Computed values

Compound & Case & Theory & Remark & Result \\
\hline
bare (0001)-oriented ruthenium surface & surface Ru atom (bonded to 9 Ru, and to O and C of the adsorbate; level with the adsorbate-free surface's top heavy atom; one of 2 alike) beside the adsorbed product of the step W(CO)6 → W(CO)5* + CO*, coverage 0.99 per nm² & r2SCAN ΔSCF on r2SCAN+rVV10 geometries & its lab check passed, but had no case like this; the product may have lower forms & core-level Ru 3d5/2 binding energy (from the Fermi level, calibrated to one measured line) 279.86 eV; core-level Ru 3d5/2 binding-energy shift (relative to the substrate's own line) -0.14 eV; initial-state part of the Ru 3d5/2 shift (relative to the substrate's own line) -0.10 eV; final-state (screening) part of the Ru 3d5/2 shift (relative to the substrate's own line) -0.04 eV \\
(2×2) phase of fcc-site O on Pt(111) at 1/4 ML coverage & Ru atom (in C9H9O3Ru; bonded to 7 C, and to Pt of the surface) of the adsorbed product of the step Ru(dmbd)(CO)3 → C9H9O3Ru* + H* (Ru(dmbd)(CO)3 dissociates at a C-H bond of one of the diene's methyls; dmbd = 2,3-dimethylbutadiene), coverage 0.94 per nm² & RPBE ΔSCF on r2SCAN+rVV10 geometries & its lab check passed, but had no case like this; the program warned about the relaxation's electronic state; its calibration, in a metal, may not carry over; the product may have lower forms; less sure for a transition metal in a compound & core-level Ru 3d5/2 binding energy (from the Fermi level, calibrated to one measured line) 280.48 eV \\